Simulation summary

formula & system & theory & remark & E$_{seg}$ relative to a substitutional site in bulk Cu (negative if bound) [eV] \\
\hline
platinum at the Σ5 (210)[001] symmetric tilt grain boundary in fcc copper & Cu substitutional site, 1.7 Å off the boundary plane, 1 solute/0.86 nm² & DFT-r2SCAN & this method missed its lab check & -0.11 \\